{"formula": "Na2NiScO4", "sg": "P-1", "xc": "DFT (r2SCAN)", "volume [Å³/atom]": 10.7}
{"formula": "NiPd", "sg": "P4/mmm", "xc": "DFT (r2SCAN)", "volume [Å³/atom]": 12.8}
{"formula": "Ga3AlN4", "sg": "P3m1", "xc": "hybrid DFT (HSE06)", "formation energy [eV/atom]": -0.79}
{"formula": "Ta3V", "sg": "Pm-3n", "xc": "DFT (r2SCAN)", "formation energy [eV/atom]": 0.02}
{"formula": "ReCoCu2AuGe", "sg": "Pmma", "xc": "DFT (r2SCAN)", "remark": "the magnetic order is undecided", "magnetic moment [μB/atom]": 0.18}
{"formula": "PtGaSi2", "sg": "C2/m", "xc": "DFT (r2SCAN)", "volume [Å³/atom]": 16.8}
{"formula": "LiHgInSb2", "sg": "R3m", "xc": "PBEsol with spin-orbit coupling", "inversion energy by PBEsol (negative if inverted) [eV]": -0.24}
{"formula": "Eu3Dy2Si3", "sg": "Cmm2", "xc": "DFT (r2SCAN)", "remark": "4f levels left out", "computed band gap [eV]": 0.00}
{"formula": "Ba3Ta4ReO15", "sg": "P4/mbm", "xc": "hybrid DFT (HSE06)", "computed band gap [eV]": 0.00}
{"formula": "CrRh3O6", "sg": "P2/c", "xc": "r²SCAN+U", "volume [Å³/atom]": 10.1}
{"formula": "LiAlH4", "sg": "P2/c", "xc": "DFT (r2SCAN)", "density [g/cm³]": 1.25, "energy above competing phases [meV/atom]": 10, "cohesive energy [eV/atom]": 2.64, "lab value": "LiAlH4 (P21/c): density = 0.917 g/cm³ (relative density), cohesive energy = 1472.7 kJ/mol (298 K)"}
{"formula": "K3Na(SeS)(CO3)", "sg": "P3m1", "xc": "DFT (r2SCAN)", "bulk modulus [GPa]": 22}
{"formula": "Sc3AsO6", "sg": "P-3m1", "xc": "r²SCAN+rVV10", "density [g/cm³]": 4.10, "energy above competing phases [meV/atom]": 293, "cohesive energy [eV/atom]": 6.25}
{"formula": "CN2S2Cl2", "sg": "P2_1/m", "xc": "r²SCAN+rVV10", "computed band gap [eV]": 1.10}
{"formula": "VCr2As3", "sg": "P6_3/mcm", "xc": "DFT (r2SCAN)", "shear modulus [GPa]": 59, "Young's modulus [GPa]": 149}
{"formula": "Cs4Cd5PdS8", "sg": "C2", "xc": "r²SCAN+rVV10", "computed band gap [eV]": 1.60}
{"formula": "InSn2Te", "sg": "P-3m1", "xc": "DFT (r2SCAN)", "volume [Å³/atom]": 36.7}
{"formula": "HfTiCrMn3", "sg": "P6_3mc", "xc": "PBEsol+DMFT at 600 K with a fixed double counting", "magnetic ions' share of the states at the poorer edge of the gap by DMFT, taken as 0 if there is no gap or a wide band sets it [%]": 0.00}
{"formula": "K3HSe2O8", "sg": "C2/m", "xc": "hybrid DFT (HSE06)", "computed least direct gap [eV]": 5.90}
{"formula": "MgMn7", "sg": "Im-3m", "xc": "DFT (r2SCAN)", "lead of parallel spins over the best other order [meV per magnetic atom]": -220}
{"formula": "LaMn2SnBi2", "sg": "P4/nmm", "xc": "r²SCAN+rVV10", "formation energy [eV/atom]": -0.41}
{"formula": "RuPoBr6", "sg": "P-31c", "xc": "r²SCAN+rVV10", "computed band gap [eV]": 0.86}
{"formula": "Cs5Au6", "sg": "P4/mmm", "xc": "DFT (r2SCAN)", "volume [Å³/atom]": 35.5}
{"formula": "Nb3C2(1 0 3)", "sg": "Fddd", "xc": "DFT (r2SCAN)", "surface energy [J/m2]": 2.18}